Computed values

[r2SCAN meta-GGA] a-InGaZnO4 at a low density of 4.75 g/cm³, O vacancy holding one H (charge 0; as H on metal; the missing O was bonded to 1 Ga and 3 Zn; nearest metals Ga at 1.6 Å, Zn at 1.8 Å, Zn at 2.2 Å, Zn at 3.7 Å and Zn at 3.8 Å) (remark: not checked against measurements; a learned potential made the glass; this form is never the stable one in HSE06): root-mean-square width of the entire electron spin resonance spectrum arising from indium, gallium and hydrogen hyperfine interactions = 72.5 mT, RMS field spread σ_B of the whole In, Ga and H EPR hyperfine pattern about its center of gravity (largest single-nucleus contribution excluded) = 28.6 mT, fractional spin participation ratio in a supercell of approximately 170 atoms = 0.038